Calculated properties

Compound & Symmetry & Method & Remark & Result \\
\hline
hexagonal Yb$_4$Mg$_3$H$_{14}$ & P$\bar{6}$2m & r2SCAN + SOC & The undoped crystal's own electrons and holes change the coefficient by 10 μV/K or more up to 10¹⁹ per cm³ at 300 K, up to 10²¹ at 600 K and up to 10²¹ at 900 K, and the second set's often at heavier doping and lower temperature too. Those values, of which some even have their sign reversed, hang on the gap, and on giving electrons and holes the same relaxation time. r2SCAN usually makes a gap too narrow. HSE06 gives these bands a gap of 1.83 eV; The holes are so heavy that they may hop rather than move in bands, which the calculation assumes & undoped Seebeck coefficient (300 K) -664 μV/K; undoped Seebeck coefficient (600 K) -337 μV/K; undoped Seebeck coefficient (900 K) -238 μV/K \\
tetragonal AgZn$_2$InTe$_4$ & I$\bar{4}$2m & HSE06 + SOC & - & undoped Seebeck coefficient (900 K) -438 μV/K \\
orthorhombic Ba$_2$MgBi$_2$ & Ibam & HSE06 + SOC & - & undoped Seebeck coefficient (a, 300 K) 34 μV/K; undoped Seebeck coefficient (a, 600 K) 61 μV/K; undoped Seebeck coefficient (a, 900 K) 1 μV/K; undoped Seebeck coefficient (b, 300 K) 113 μV/K; undoped Seebeck coefficient (b, 600 K) -44 μV/K; undoped Seebeck coefficient (b, 900 K) -85 μV/K \\
tetragonal InGaN$_2$ & I$\bar{4}$2d & r2SCAN + SOC & The undoped crystal's own electrons and holes change the coefficient by 10 μV/K or more up to 10¹⁹ per cm³ at 900 K, and the second set's often at heavier doping and lower temperature too. Those values hang on the gap, and on giving electrons and holes the same relaxation time. r2SCAN usually makes a gap too narrow. HSE06 gives these bands a gap of 1.50 eV & undoped Seebeck coefficient (a, 600 K) -494 μV/K; undoped Seebeck coefficient (a, 900 K) -309 μV/K; undoped Seebeck coefficient (c, 600 K) -488 μV/K; undoped Seebeck coefficient (c, 900 K) -303 μV/K \\
Rb2P3 & Fmmm & r2SCAN + SOC & The undoped crystal's own electrons and holes change the coefficient by 10 μV/K or more up to 10¹⁸ per cm³ at 900 K, and the second set's often at heavier doping and lower temperature too. Those values hang on the gap, and on giving electrons and holes the same relaxation time. r2SCAN usually makes a gap too narrow. HSE06 gives these bands a gap of 1.35 eV & undoped Seebeck coefficient (600 K) -150 μV/K; undoped Seebeck coefficient (900 K) -78 μV/K \\
chalcopyrite ZnSnP$_2$ & - & r2SCAN + SOC & - & undoped Seebeck coefficient (900 K) -257 μV/K \\
Ta2NiS5 & Cmcm & r2SCAN + SOC & The undoped crystal's own electrons and holes change the coefficient by 10 μV/K or more up to 10²⁰ per cm³ at 300 K, up to 10²⁰ at 600 K and up to 10²¹ at 900 K, and the second set's often at heavier doping and lower temperature too. Those values, of which some even have their sign reversed, hang on the gap, and on giving electrons and holes the same relaxation time. r2SCAN usually makes a gap too narrow. HSE06 gives these bands a gap of 0.46 eV & undoped Seebeck coefficient (c, 300 K) 149 μV/K; undoped Seebeck coefficient (c, 600 K) 147 μV/K; undoped Seebeck coefficient (c, 900 K) 134 μV/K \\
monoclinic TiGeTe$_6$ & C2/m & HSE06 + SOC & - & undoped Seebeck coefficient (best conducting, 300 K) 120 μV/K; undoped Seebeck coefficient (best conducting, 600 K) 78 μV/K; undoped Seebeck coefficient (best conducting, 900 K) 57 μV/K; undoped Seebeck coefficient (second, 300 K) -276 μV/K; undoped Seebeck coefficient (second, 600 K) -86 μV/K; undoped Seebeck coefficient (second, 900 K) -27 μV/K \\